Computed values

- Cu4AuZn3 (space group Pmma): r²SCAN theoretical band gap 0.0 eV
- monoclinic EuI₆KRb₂ (space group C2/m): HSE theoretical band gap 0.6 eV
- monoclinic C₆H₁₂Cl₂MnN₄O₂ (space group P2₁/c): r²SCAN+rVV10 theoretical band gap 3.1 eV
- tetragonal CoNbO₆Ra₂ (space group I4/mmm): r²SCAN+U theoretical band gap 1.4 eV